DFT results

[r2SCAN+D3(BJ)] C4H4N8O2 in P2_1/c, No. 14, uniaxial strain ε = +2.4% along [001]: CBM effective mass = 5.95 m_0
[DFT (r2SCAN)] Mg3ZnSe2Te2 in R3m: CBM effective mass = 0.17 m_0
[DFT (PBEsol)] CdZn5SSe5 in P3m1, -0.8% uniaxial strain along [11-20]: CBM effective mass = 0.10 m_0
[r2SCAN+D3(BJ)] PtZr2S4Se2 in Cm, No. 8 (remark: doubtful): CBM effective mass = 0.67 m_0
[r2SCAN+rVV10] C4H9N in P2_1/c, No. 14, +2.25% shear deformation between [100] and [010] (remark: doubtful: the cell may not be fully relaxed): CBM effective mass = 1.26 m_0
[AM05] titanite-type CaGe2O5 in C2/c, No. 15: CBM effective mass = 0.34 m_0
[DFT (PBEsol)] thortveitite (Sc2Si2O7) in C2/m, at 2.5 GPa: CBM effective mass = 1.88 m_0
[DFT (PBEsol)] Al2In3PSb4 in C2, No. 5, -3% (001) biaxial strain (remark: doubtful: two programs disagree under PBEsol): CBM effective mass = 0.05 m_0
[HSE06+D3(BJ)] C26H26Br2N2Se3 in P-1 (remark: doubtful: the cell isn't fully relaxed): CBM effective mass = 1.70 m_0
[DFT (PBEsol)] In4Cs4As3P in P1, No. 1 (remark: doubtful): CBM effective mass = 0.26 m_0
[vdW-DF-cx] Sr2TeSe2 in I4/mmm, No. 139, under an applied pressure of 1 GPa: CBM effective mass = 0.28 m_0
[TM] Bi3Mg4K in P4/mmm, No. 123 (remark: doubtful: the gap is so narrow that the bands may be inverted): CBM effective mass = 0.39 m_0
[HSE06+D3(BJ)] C8H6N2O2S4 in P-1, No. 2, under an applied pressure of 1.5 GPa: CBM effective mass = 0.82 m_0
[DFT (r2SCAN)] FeSi2 in Cmce, -3% biaxial strain in the (010) plane, other dimensions held (remark: doubtful: two programs disagree under PBEsol): CBM effective mass = 4.48 m_0
[DFT (PBEsol)] Hg2Mg6S7Se in P3m1, on the lattice of Hg2Cd6S7Se: CBM effective mass = 0.17 m_0
[DFT (PBEsol)] K2GeClBr5 in I4mm, No. 107: CBM effective mass = 0.29 m_0